First-principles data

Calculations on an N dangling bond (backed by three Ga) near the interface of Al2SiO5 on GaN(0001) (1.0 Å into the GaN from interface 2, the N face, (000-1), of GaN against Al2SiO5, total charge 0, reaction: N-H + H′2 → N-H′ + HH′) with HSE06 + transition-state theory with a kT/h prefactor (remark: one path at one site in one model; not checked against measurements) yield a log10(k_forward [s⁻¹]), ZPE included, at 125 °C of -14.1, a log10(k_forward [s⁻¹]), ZPE included, at 400 °C of -2.8, a zero-point-corrected log10 of the reverse reaction rate in s⁻¹ at 125 °C of -14.1 and a zero-point-corrected log10 of the reverse reaction rate in s⁻¹ at 400 °C of -2.8.
With harmonic transition-state theory on RPBE//rev-vdW-DF2, we obtain for the reaction SiH4* → SiH3* + H* on Si-terminated NbSi2(10-12) precovered with 7.8 CH3 per nm² (supercell area of 1.53 nm²) (remark: the surface itself rearranges; the layer rearranges into a higher form than its reference, and a lower one may exist; may include a further rebuilding of the surface) a log10 of the backward rate constant in site⁻¹ s⁻¹ at 300 °C and unit coverages of 7.1.
Calculations on Nb incorporated on the Hf sublattice complexed with a vacant O site in m-hafnium oxide (charge -3, spin 1, on the O site with 3 Hf at a mean 2.08 Å, about C1 symmetry, nucleus: Nb with 4 O at 2.10 to 2.24 Å and 1 Hf at 2.78 Å, part of the defect and with the most spin) with PBEsol on HSE06 geometries (remark: transition-metal guests' couplings missed their lab check; the ground state is unsure; the orbital term is left out, and may be large) yield an anisotropic hyperfine constant b of ⁹³Nb (A∥ = a + 2b) of 22.6 MHz.
With HSE06, we obtain for a regular Si-Si bond with added NH near the interface of SiO2 on Si(001) (in the amorphous SiO2, 0.2 Å away from interface 2) (remark: one site in one model; this method missed its lab check) a one third of the trace of the 29Si hyperfine tensor A, atom with the most spin, charge state +1 of -370.7 MHz.
With transition-state theory on PBEsol, we obtain for a single Au atom adsorbed at an A-type, square-microfaceted step of Hf(0001) (remark: the same calculation in r2SCAN+rVV10 missed its lab check on barriers) an interlayer mass-transport rate per path, hopping mechanism, downward, at 25 °C of 1100 s⁻¹, an interlayer mass-transport rate per path, hopping mechanism, downward, at 100 °C of 74000 s⁻¹, an interlayer mass-transport rate per path, hopping mechanism, downward, at 250 °C of 9.3e+06 s⁻¹ and an interlayer mass-transport rate per path, hopping mechanism, downward, at 400 °C of 1.4e+08 s⁻¹.
Calculations on the recoil ejection of H from the surface of H/Si(110) (initially one H atop each surface Si) with 1.6 × 10¹⁴ cm⁻² of added HCl (H atom 1.12 Å below the topmost atom, with 1 H-Si bond to the surface, recoil along the outward surface normal, 1.25 nm² cell, 0 K) with r2SCAN molecular dynamics (remark: not checked against measurements) yield a residual outward Ek of escaped H (est., E_recoil = 4.086 eV) of 0.09 eV and a residual outward Ek of escaped H (est., E_recoil = 5.462 eV) of 1.60 eV.
Calculations on C incorporated on the O sublattice in corundum (alumina) (spin state with total moment 0 μB for defect charge +6 and 1 μB for defect charge +5, metastable form of the defect at charge +5) with HSE06 (remark: it has rearranged away from the named sites; one charge is never the lowest (negative U); the same atoms are lower as another defect; an unsure charge correction) yield a (6+/5+) transition level above the valence band of 2.60 eV and a (6+/5+) transition level below the conduction band of 5.51 eV.
With r2SCAN with half a core hole, we obtain for an O atom (neighbours Zn at 1.98 Å (which has 5 O), Zn at 2.02 Å (4 O), In at 2.20 Å (6 O), In at 2.33 Å (5 O)) in amorphous InGaZnO_x (In/Ga/Zn molar ratio 5/1/6) (no defects, quench #5, broadening = 1 eV, energy calibrated to expt. ZnO peak) (remark: such values missed their lab check; a learned potential made the glass) an O K-edge absorption threshold (taken at a cross-section of 0.25 Mb) of 531.83 eV, an O K-edge absorption centroid position in the 528–548 eV window of 538.41 eV, an O K-edge XANES peak energy (peak 1 of 5) of 534.1 eV, an E_peak (O K-edge XAS, 2nd of 5 peaks) of 538.9 eV, an energy of the 3rd of 5 peaks in the O K-edge XAS spectrum of 541.8 eV and a 4th peak energy in O K-XANES (of 5 peaks) of 543.3 eV.